First-principles data

## RbOCN [Ama2, orthorhombic]
r2SCAN+rVV10 results
density ρ: 3.02 g/cc
energy relative to competing phases: -7 meV atom⁻¹
E_coh: 5.16 eV/atom

## ZrRh3B [Pm-3m, cubic]
DFT-r2SCAN results
density ρ: 9.81 g/cc
D(E_F): 0.017 per eV per atom

## LuIrGe [P-62m, hexagonal]
DFT-r2SCAN results
density ρ: 13.93 g/cc
energy relative to competing phases: 14 meV atom⁻¹
E_coh: 6.11 eV/atom
D(E_F): 0.26 per eV per atom

## Cs2HfO3 [Cmcm, orthorhombic]
DFT-r2SCAN results
density ρ: 6.33 g/cc
energy relative to competing phases: -71 meV atom⁻¹
E_coh: 5.40 eV/atom

## LaIrGa [P-62m, hexagonal], spin polarization neglected
DFT-r2SCAN results
density ρ: 10.62 g/cc
E_coh: 5.45 eV/atom
D(E_F): 0.88 per eV per atom

## Rb4I3Br [Cmmm, orthorhombic]
r2SCAN+rVV10 results
density ρ: 3.58 g/cc
energy relative to competing phases: 7 meV atom⁻¹
E_coh: 2.92 eV/atom

## Ca2YF7 [C2/c, monoclinic]
DFT-PBEsol results
density ρ: 3.98 g/cc

## KLaVO4 [P4/nmm, tetragonal]
r2SCAN+rVV10 results
density ρ: 5.09 g/cc
energy relative to competing phases: 21 meV atom⁻¹
E_coh: 6.10 eV/atom

## NdCu2Zn2Ga4 [P4/mmm, tetragonal]
DFT-r2SCAN results
density ρ: 7.74 g/cc
D(E_F): 0.201 per eV per atom

## Na2MoCl4 [P4/mcc]
r2SCAN+U+rVV10 results
density ρ: 2.66 g/cc
energy relative to competing phases: 124 meV atom⁻¹

## Na2Mg6O7 [R-3m, rhombohedral]
DFT-r2SCAN results
density ρ: 3.00 g/cc
energy relative to competing phases: 110 meV atom⁻¹
E_coh: 4.69 eV/atom
D(E_F): 0.23 per eV per atom

## LiHfPtIn [F-43m, cubic]
DFT-r2SCAN results
density ρ: 12.14 g/cc
E_coh: 4.83 eV/atom

## KHgScO3 [P-1, triclinic]
DFT-r2SCAN results
density ρ: 5.86 g/cc
energy relative to competing phases: 19 meV atom⁻¹
E_coh: 4.47 eV/atom

## Ba3Ac2Sb2Se3 [R3m]
r2SCAN+rVV10 results
density ρ: 5.97 g/cc
energy relative to competing phases: 45 meV atom⁻¹
E_coh: 4.80 eV/atom

## NaZrSe2 [R-3m]
r2SCAN+rVV10 results
density ρ: 5.09 g/cc
energy relative to competing phases: 15 meV atom⁻¹
E_coh: 4.67 eV/atom
D(E_F): 0.41 per eV per atom

## Ag3SbS4 [R3c]
DFT-r2SCAN results
density ρ: 5.42 g/cc
E_coh: 2.93 eV/atom

## CsCl-type ZrCu
DFT-PBE results
density ρ: 7.33 g/cc
energy relative to competing phases: 52 meV atom⁻¹
E_coh: 4.98 eV/atom
D(E_F): 1.33 per eV per atom
observed: ZrCu (amorphous): density = 7.3 g/cm³

## Li2ReO3 [R-3c, rhombohedral]
DFT-r2SCAN results
density ρ: 7.83 g/cc
energy relative to competing phases: 116 meV atom⁻¹
E_coh: 5.05 eV/atom

## LiCaAs [P-62m, hexagonal]
DFT-r2SCAN results
density ρ: 3.23 g/cc
energy relative to competing phases: 6 meV atom⁻¹
E_coh: 3.40 eV/atom

## cubic double perovskite Ba2MgOsO6
DFT-r2SCAN results
density ρ: 7.38 g/cc
energy relative to competing phases: -47 meV atom⁻¹
E_coh: 5.56 eV/atom
D(E_F): 0.47 per eV per atom

## EuVO3 [Pnma, orthorhombic]
DFT-PBE results
density ρ: 7.27 g/cc
energy relative to competing phases: -27 meV atom⁻¹
E_coh: 6.11 eV/atom
D(E_F): 1.08 per eV per atom

## Ba2BiCuSe4 [I-42d, tetragonal]
r2SCAN+rVV10 results
density ρ: 6.49 g/cc
E_coh: 3.97 eV/atom

## GdCu2I4Br [I4/m, tetragonal]
DFT-r2SCAN results
density ρ: 5.38 g/cc
energy relative to competing phases: 59 meV atom⁻¹
E_coh: 3.21 eV/atom

## RbNaTa2O6 [R3m, rhombohedral]
DFT-r2SCAN results
density ρ: 7.37 g/cc
E_coh: 6.32 eV/atom